Relaxed structures from a DFT study of interstitial Cu at the In core of the perfect 60° dislocation in InP (F-43m)

They can include metastable forms and reference structures, such as a clean host or a free molecule. Learned potentials proposed many of the starting structures, and made any amorphous part.

The defect in the dipole's cell (CuIn288P288, charge -2, net moment 1 μB), relaxed in r2SCAN:
577
Lattice="19.6787 -20.5315 -0.9592 23.5939 20.5315 0.4259 0 0 16.707" pbc="T T T"
P 25.753 -0.452 -0.297
In 28.095 0.484 -0.302
P 23.932 -3.831 -0.051
In 19.051 -2.96 -0.059
P 16.709 -3.869 0.043
In 26.348 -2.966 -0.039
P 21.707 -7.243 0.128
P 29.086 -7.166 0.146
In 24.114 -6.389 0.098
P 31.573 -3.536 0.105
P 21.509 -17.522 0.204
In 23.966 -16.646 0.201
P 24.133 -14.078 0.224
In 26.579 -13.24 0.232
P 26.639 -10.653 0.196
In 21.772 -9.802 0.202
In 29.074 -9.776 0.224
In 16.904 -6.408 0.209
In 31.513 -6.185 0.204
P 11.415 -0.627 0.239
In 16.806 -16.671 0.256
P 16.947 -14.116 0.332
In 19.338 -13.231 0.26
P 19.374 -10.674 0.261
In 14.619 -9.84 0.396
P 14.549 -7.309 0.408
In 34.212 -2.892 0.374
P 12.243 -10.7 0.533
In 12.057 -3.08 0.453
P 35.149 -0.46 0.531
In 9.82 -6.615 0.642
P 42.125 -0.446 0.57
In 37.573 0.436 0.557
P 7.405 -7.33 0.767
P 9.798 -4.125 0.8
P 38.012 2.968 0.751
In 5.352 -2.925 0.928
In 33.425 4.102 0.937
In 35.854 7.313 0.884
P 33.437 6.608 1.002
P 6.041 -0.439 1.137
In 1.306 0.475 1.098
In 31.563 0.832 1.067
In 31.01 10.68 1.112
In 8.572 0.396 1.163
P 9.21 2.911 1.196
P 31.051 3.325 1.195
In 28.664 7.34 1.235
P 28.613 9.874 1.234
In 11.792 3.625 1.286
P 11.769 6.272 1.263
P 26.306 6.426 1.335
In 14.183 7.233 1.331
P 14.2 9.849 1.267
P 21.479 9.823 1.348
In 16.638 10.697 1.331
In 23.88 10.7 1.316
P 16.713 13.281 1.325
P 23.945 13.258 1.343
In 26.339 14.16 1.297
In 26.477 3.877 1.416
P 19.109 6.401 1.395
In 21.517 7.26 1.386
In 19.161 14.114 1.362
P 19.391 16.677 1.419
P 26.54 16.71 1.387
In 21.849 17.564 1.427
P 14.917 -0.546 1.475
P 16.851 2.968 1.457
P 24.118 2.976 1.511
In 19.261 3.835 1.493
In 17.259 0.415 1.642
P 22.162 -0.446 1.749
In 24.534 0.442 1.76
P 29.395 -0.316 1.854
P 20.279 -3.837 2.049
In 22.664 -2.973 2.013
P 27.683 -3.767 2.085
In 15.495 -2.997 2.113
In 30.117 -2.804 2.127
P 25.373 -7.223 2.198
In 20.483 -6.388 2.211
In 27.797 -6.342 2.218
P 17.928 -17.559 2.343
In 20.345 -16.651 2.3
P 20.518 -14.091 2.343
In 22.934 -13.219 2.313
P 22.988 -10.652 2.292
P 30.272 -10.703 2.326
In 25.41 -9.796 2.278
P 18.105 -7.267 2.298
P 32.716 -7.13 2.321
In 15.792 -13.233 2.433
In 18.181 -9.815 2.355
P 15.801 -10.692 2.473
In 13.354 -6.479 2.51
In 35.189 -6.353 2.454
P 13.217 -3.957 2.519
P 35.374 -3.776 2.501
In 34.055 0.701 2.521
In 11.038 -9.916 2.641
In 37.893 -2.967 2.55
P 11.008 -7.404 2.712
P 38.553 -0.463 2.7
In 41.004 0.442 2.677
In 6.28 -6.437 2.873
In 8.77 -3.168 2.916
In 36.93 3.915 2.853
P 6.369 -3.9 2.998
P 34.542 3.161 2.982
P 37.004 6.447 2.956
In 32.235 7.359 3.121
P 2.451 -0.419 3.176
In 4.917 0.473 3.218
P 5.475 3.005 3.247
P 32.209 9.879 3.184
P 9.522 -0.725 3.283
In 7.985 3.811 3.279
P 8.1 6.397 3.285
P 29.859 6.518 3.311
In 10.565 7.209 3.338
In 27.437 10.737 3.323
In 12.997 10.779 3.34
In 13.555 0.269 3.44
P 13.134 2.853 3.397
In 29.965 3.98 3.385
P 15.445 6.385 3.436
In 25.109 7.284 3.422
P 17.855 9.824 3.422
P 25.06 9.838 3.4
In 20.277 10.679 3.436
P 20.358 13.244 3.444
P 27.473 13.276 3.375
In 22.774 14.124 3.438
P 27.64 3.024 3.531
In 15.55 3.796 3.514
P 22.725 6.406 3.481
In 17.871 7.247 3.473
P 23.005 16.681 3.504
In 25.426 17.598 3.488
P 20.509 2.978 3.601
In 22.895 3.849 3.578
P 18.53 -0.449 3.775
In 20.903 0.433 3.795
P 25.767 -0.446 3.882
In 28.102 0.52 3.927
P 23.931 -3.83 4.126
In 19.045 -2.967 4.117
In 26.346 -2.96 4.143
P 16.704 -3.876 4.22
P 21.708 -7.244 4.305
P 29.079 -7.168 4.324
In 24.114 -6.388 4.275
P 31.552 -3.516 4.292
In 31.638 0.08 4.254
P 21.514 -17.521 4.381
In 16.783 -16.676 4.438
In 23.969 -16.646 4.377
P 24.133 -14.078 4.4
In 19.333 -13.234 4.437
In 26.579 -13.24 4.408
P 19.373 -10.676 4.438
P 26.637 -10.655 4.373
In 21.772 -9.804 4.379
In 29.071 -9.776 4.4
In 16.896 -6.416 4.386
In 31.499 -6.17 4.388
P 11.417 -0.626 4.416
P 16.94 -14.12 4.511
In 14.605 -9.856 4.573
P 14.542 -7.322 4.585
In 12.058 -3.08 4.629
In 34.179 -2.795 4.568
P 12.23 -10.73 4.71
P 42.164 -0.462 4.734
In 9.819 -6.614 4.818
P 34.839 -0.277 4.793
In 37.362 0.46 4.769
P 7.405 -7.327 4.944
P 37.981 2.967 4.937
P 9.798 -4.124 4.976
In 5.352 -2.925 5.105
In 33.409 3.998 5.13
In 35.829 7.276 5.064
P 33.42 6.522 5.177
P 6.039 -0.438 5.312
In 8.57 0.394 5.34
In 1.329 0.476 5.268
In 31.009 10.685 5.287
P 9.21 2.91 5.372
P 31.155 2.904 5.353
P 11.768 6.271 5.439
In 28.652 7.366 5.38
P 14.2 9.846 5.441
P 28.607 9.891 5.4
In 11.792 3.623 5.462
P 26.298 6.436 5.51
In 14.183 7.23 5.507
P 21.479 9.823 5.526
In 16.639 10.69 5.504
In 23.88 10.701 5.494
P 16.721 13.27 5.493
P 23.944 13.26 5.521
In 19.167 14.109 5.535
In 26.339 14.158 5.479
P 16.852 2.966 5.635
In 26.439 3.886 5.599
P 19.109 6.4 5.573
In 21.516 7.259 5.567
P 19.399 16.667 5.587
P 26.54 16.709 5.566
In 21.854 17.555 5.6
P 14.917 -0.547 5.654
P 24.09 2.973 5.685
In 19.262 3.834 5.671
In 17.258 0.414 5.823
P 22.138 -0.455 5.918
In 24.503 0.437 5.918
P 29.381 -0.295 6.075
P 20.274 -3.842 6.226
In 22.658 -2.978 6.19
P 27.677 -3.771 6.263
In 15.495 -2.999 6.29
In 30.104 -2.779 6.337
P 25.37 -7.227 6.376
In 20.479 -6.392 6.387
In 27.792 -6.343 6.395
P 17.928 -17.559 6.514
In 20.343 -16.652 6.473
P 20.517 -14.092 6.519
In 22.933 -13.221 6.489
P 22.986 -10.655 6.469
P 30.273 -10.703 6.501
In 18.176 -9.819 6.53
In 25.408 -9.799 6.454
P 18.101 -7.271 6.474
P 32.723 -7.136 6.487
In 15.782 -13.239 6.609
P 15.796 -10.697 6.649
In 35.195 -6.353 6.609
P 35.39 -3.78 6.633
In 13.352 -6.482 6.686
P 13.216 -3.96 6.695
In 37.903 -2.968 6.717
Cu 31.194 0.952 6.683
In 11.035 -9.92 6.814
P 38.584 -0.47 6.791
In 41.02 0.441 6.811
P 11.006 -7.408 6.887
In 33.748 0.693 7.045
In 36.907 3.903 7.045
In 6.279 -6.439 7.051
In 8.77 -3.169 7.093
P 36.995 6.438 7.139
P 6.369 -3.901 7.175
P 34.528 3.141 7.206
In 32.236 7.346 7.279
P 2.455 -0.418 7.355
In 4.919 0.474 7.396
P 5.477 3.006 7.424
In 29.957 3.971 7.369
P 29.855 6.508 7.421
P 32.207 9.869 7.353
P 9.521 -0.726 7.459
In 7.986 3.811 7.455
P 8.101 6.397 7.461
In 10.565 7.209 7.514
In 27.443 10.725 7.507
In 12.999 10.776 7.515
In 13.554 0.268 7.618
P 13.133 2.852 7.574
P 15.445 6.383 7.612
In 25.111 7.289 7.601
P 17.855 9.822 7.598
P 25.059 9.841 7.579
In 20.276 10.678 7.613
P 20.357 13.243 7.622
P 27.475 13.267 7.555
In 22.773 14.123 7.616
P 27.637 3.008 7.677
In 15.55 3.795 7.691
P 22.728 6.405 7.661
In 17.87 7.246 7.651
P 23.005 16.68 7.683
In 25.425 17.601 7.664
P 20.509 2.977 7.783
In 22.894 3.847 7.765
P 18.536 -0.446 7.956
In 20.913 0.434 7.98
In 27.993 0.476 8.043
P 25.673 -0.475 8.055
P 23.92 -3.842 8.305
In 19.047 -2.965 8.295
In 26.334 -2.974 8.316
P 16.705 -3.873 8.397
P 31.591 -3.532 8.449
P 26.64 -10.653 8.55
P 21.701 -7.25 8.482
P 29.09 -7.163 8.498
In 24.107 -6.397 8.452
P 21.513 -17.522 8.555
In 16.787 -16.678 8.614
In 23.968 -16.646 8.553
P 24.134 -14.078 8.577
In 19.331 -13.236 8.613
In 26.58 -13.239 8.585
P 19.369 -10.679 8.614
In 21.768 -9.808 8.555
In 29.075 -9.773 8.575
In 16.9 -6.412 8.563
In 31.518 -6.174 8.55
P 11.416 -0.629 8.593
P 16.94 -14.122 8.686
In 34.24 -2.835 8.725
In 14.613 -9.846 8.75
P 14.545 -7.315 8.762
In 12.057 -3.084 8.805
P 12.237 -10.708 8.888
P 42.147 -0.453 8.901
P 35.094 -0.398 8.917
In 37.51 0.431 8.898
In 9.818 -6.619 8.993
P 7.404 -7.337 9.118
P 37.994 2.96 9.114
P 9.797 -4.127 9.152
In 35.842 7.303 9.242
In 5.352 -2.924 9.281
In 33.425 4.081 9.303
In 1.32 0.475 9.443
In 31.55 0.734 9.428
P 33.427 6.591 9.364
P 6.042 -0.438 9.489
In 8.572 0.396 9.516
P 9.211 2.911 9.549
P 31.064 3.242 9.497
In 28.681 7.306 9.544
In 31.01 10.672 9.46
In 11.792 3.624 9.639
P 11.769 6.271 9.616
P 14.202 9.844 9.617
P 28.619 9.847 9.57
P 26.307 6.432 9.684
In 14.184 7.229 9.684
In 21.515 7.26 9.743
P 21.478 9.823 9.703
In 16.639 10.694 9.678
In 23.877 10.701 9.672
P 16.718 13.275 9.663
P 23.944 13.26 9.698
In 19.164 14.111 9.71
In 26.338 14.162 9.651
P 26.539 16.712 9.741
P 14.916 -0.545 9.831
P 16.851 2.967 9.813
In 26.466 3.886 9.752
P 19.108 6.4 9.75
P 19.397 16.672 9.762
In 21.852 17.561 9.776
P 24.112 2.973 9.864
In 19.261 3.834 9.852
In 17.258 0.415 10.001
P 22.146 -0.45 10.112
P 29.36 -0.367 10.091
In 24.515 0.438 10.13
P 20.275 -3.84 10.404
P 27.68 -3.78 10.434
In 22.659 -2.975 10.368
In 15.495 -2.997 10.467
In 30.121 -2.823 10.46
P 22.986 -10.655 10.645
In 25.408 -9.8 10.631
P 25.371 -7.229 10.551
In 20.479 -6.391 10.564
In 27.794 -6.35 10.569
P 17.935 -17.559 10.69
In 20.348 -16.65 10.65
P 20.518 -14.091 10.695
In 22.934 -13.22 10.666
P 30.272 -10.705 10.677
In 18.176 -9.82 10.707
P 18.101 -7.271 10.651
P 32.723 -7.141 10.661
In 15.78 -13.245 10.785
P 15.796 -10.701 10.826
In 35.198 -6.37 10.791
P 35.395 -3.803 10.825
In 13.353 -6.479 10.864
P 13.216 -3.956 10.873
In 37.903 -2.976 10.896
In 11.037 -9.913 10.994
P 38.61 -0.482 10.988
In 41.04 0.439 11.005
In 33.87 0.61 10.975
P 11.008 -7.402 11.065
In 6.279 -6.438 11.223
In 36.88 3.89 11.209
P 6.368 -3.9 11.35
In 8.77 -3.169 11.269
P 36.992 6.428 11.311
P 34.504 3.095 11.351
P 2.453 -0.419 11.528
In 32.238 7.365 11.475
P 32.208 9.884 11.538
P 9.52 -0.725 11.637
In 4.918 0.473 11.571
P 5.477 3.005 11.599
In 7.986 3.81 11.631
In 29.945 3.981 11.64
P 8.1 6.396 11.638
P 29.862 6.518 11.64
In 10.565 7.208 11.69
In 27.443 10.726 11.66
In 12.999 10.772 11.689
P 27.475 13.268 11.723
In 13.554 0.27 11.795
P 13.133 2.854 11.751
P 15.445 6.385 11.79
P 22.729 6.407 11.836
In 17.87 7.248 11.828
In 25.115 7.283 11.775
P 17.855 9.824 11.774
P 25.062 9.838 11.753
In 20.276 10.68 11.791
P 20.356 13.245 11.798
In 22.773 14.125 11.793
In 25.426 17.599 11.842
P 27.638 3.016 11.859
In 15.55 3.797 11.869
In 22.904 3.851 11.936
P 23.005 16.682 11.858
P 20.516 2.981 11.96
P 18.533 -0.445 12.135
P 25.813 -0.434 12.223
In 20.907 0.436 12.162
In 28.172 0.518 12.158
P 23.935 -3.826 12.479
In 19.047 -2.964 12.472
In 26.351 -2.957 12.487
In 24.116 -6.386 12.626
P 16.705 -3.873 12.574
P 31.572 -3.546 12.617
P 21.518 -17.52 12.732
In 23.972 -16.645 12.73
P 26.639 -10.655 12.726
In 21.772 -9.803 12.732
P 21.709 -7.242 12.658
P 29.086 -7.17 12.674
In 16.899 -6.412 12.739
In 31.513 -6.188 12.724
In 16.786 -16.677 12.783
P 24.135 -14.077 12.753
In 19.334 -13.234 12.788
In 26.58 -13.24 12.762
P 19.373 -10.676 12.791
In 29.074 -9.778 12.752
P 11.415 -0.625 12.771
P 16.942 -14.121 12.861
In 14.612 -9.85 12.925
P 14.545 -7.317 12.938
In 34.203 -2.869 12.899
In 12.058 -3.078 12.983
P 35.01 -0.399 13.023
P 12.236 -10.717 13.064
P 42.17 -0.461 13.084
In 37.476 0.437 13.056
In 9.82 -6.611 13.171
P 7.404 -7.321 13.296
P 9.799 -4.121 13.33
P 37.986 2.962 13.279
In 35.838 7.292 13.414
In 5.351 -2.926 13.458
In 33.425 4.03 13.464
P 33.429 6.551 13.539
In 1.335 0.476 13.622
In 31.008 10.692 13.638
P 6.035 -0.438 13.668
In 8.567 0.394 13.694
P 9.208 2.91 13.726
P 31.078 3.17 13.749
In 28.651 7.368 13.712
P 28.608 9.894 13.744
In 11.79 3.623 13.816
P 11.767 6.271 13.793
P 14.2 9.844 13.795
In 23.882 10.701 13.848
P 16.721 13.265 13.845
In 26.342 14.153 13.829
P 19.111 6.404 13.928
P 26.307 6.424 13.86
In 14.182 7.23 13.861
In 21.519 7.262 13.921
P 21.481 9.825 13.881
In 16.639 10.687 13.857
P 23.944 13.26 13.875
In 19.165 14.107 13.889
P 19.399 16.667 13.942
P 26.539 16.706 13.919
P 14.918 -0.543 14.008
P 16.854 2.97 13.99
P 24.111 2.972 14.038
In 19.265 3.838 14.027
In 26.467 3.872 13.951
In 21.855 17.557 13.955
In 17.259 0.418 14.18
P 22.175 -0.444 14.274
P 29.322 -0.404 14.328
In 24.552 0.439 14.269
In 22.665 -2.972 14.542
P 20.28 -3.835 14.579
P 27.679 -3.785 14.613
In 15.497 -2.994 14.644
P 25.369 -7.229 14.727
In 20.484 -6.386 14.74
In 27.793 -6.355 14.746
In 30.127 -2.859 14.652
In 31.464 0.814 14.674
In 20.349 -16.649 14.824
In 22.934 -13.219 14.842
P 22.986 -10.654 14.822
In 25.408 -9.8 14.807
P 18.105 -7.266 14.827
P 32.72 -7.138 14.841
P 17.935 -17.556 14.86
P 20.519 -14.09 14.871
P 30.271 -10.705 14.855
In 18.182 -9.814 14.883
In 15.793 -13.234 14.961
P 15.802 -10.692 15.002
In 13.357 -6.475 15.04
In 35.197 -6.374 14.968
P 13.218 -3.953 15.049
P 35.392 -3.803 14.995
In 37.905 -2.976 15.073
P 38.601 -0.477 15.142
In 11.043 -9.906 15.168
P 11.011 -7.396 15.241
In 41.038 0.442 15.166
In 34.162 0.644 15.195
In 6.279 -6.437 15.405
In 8.77 -3.169 15.447
In 36.926 3.913 15.388
P 6.368 -3.9 15.528
P 34.543 3.149 15.542
P 37.005 6.446 15.487
In 32.244 7.38 15.634
P 2.446 -0.417 15.716
P 32.213 9.898 15.708
P 9.52 -0.725 15.813
In 4.913 0.473 15.753
P 5.475 3.005 15.779
In 7.985 3.81 15.81
In 29.922 4.112 15.805
P 8.1 6.396 15.816
P 29.84 6.617 15.805
P 13.133 2.854 15.927
In 10.564 7.208 15.868
P 25.063 9.837 15.931
In 27.446 10.721 15.858
In 12.998 10.773 15.868
P 27.476 13.265 15.907
In 13.553 0.27 15.971
P 27.662 3.009 16.042
In 15.549 3.798 16.044
P 15.445 6.387 15.967
P 22.734 6.404 16.012
In 17.869 7.25 16.005
In 25.12 7.283 15.952
P 17.854 9.827 15.956
In 20.276 10.682 15.968
P 20.355 13.247 15.979
In 22.772 14.126 15.971
P 23.002 16.684 16.04
In 25.424 17.6 16.018
P 20.518 2.981 16.134
In 22.906 3.847 16.115
P 18.546 -0.441 16.307
In 20.925 0.437 16.328
